First-principles data

r2SCAN on HSE06 geometries run on alpha-Al₂O₃ (R3̄c), Ga-for-Al substitution adjacent to a Ca-for-Al substitution, charge 0, spin 1/2, about C1 symmetry finished: total spin-up minus spin-down population of the Al atoms = -0.01 electrons, total spin-up minus spin-down population of the Ca atoms = 0.01 electrons, total spin-up minus spin-down population of the Ga atoms = -0.01 electrons, total spin-up minus spin-down population of the O atoms = 1.01 electrons
DFT-HSE06 run on wurtzite AlN (P63mc), Hf on Al's site next to Hf on Al's site, charge +1, spin 1/2, about Cs symmetry finished: total spin-up minus spin-down population of the Al atoms = 0.15 electrons, total spin-up minus spin-down population of the Hf atoms = 0.55 electrons, total spin-up minus spin-down population of the N atoms = 0.30 electrons